Calculated properties

Within DFT (PBEsol), LaRh$_{3}$Si$_{2}$ (No. 191) is found to have a formation energy of -1.1 eV per atom.
Within r2SCAN meta-GGA, AlB2-type Ni$_{2}$Th is found to have a formation energy of -0.4 eV per atom.
Within r2SCAN meta-GGA, NaMgN (P63/mmc) is found to have a formation energy of -0.3 eV per atom.
O$_{3}$PtSr (No. 63) was studied in vdW-DF3-opt2, where its formation energy equals -1.7 eV per atom.
Within DFT (PBE), Ir$_{2}$SeSnZr$_{2}$ (No. 122) is found to have a formation energy of -0.8 eV per atom.
Within r2SCAN meta-GGA, hexagonal intermetallic Lu₂AlBi₃ (P6₃/mcm) is found to have a formation energy of -0.5 eV per atom.
tungsten(IV) fluoride (WF$_{4}$) (No. 69) was studied in r2SCAN+U, where its formation energy equals -2.6 eV per atom.
BiO$_{3}$Tl$_{3}$ (No. 157) was studied in rev-vdW-DF2, where its formation energy equals -0.7 eV per atom.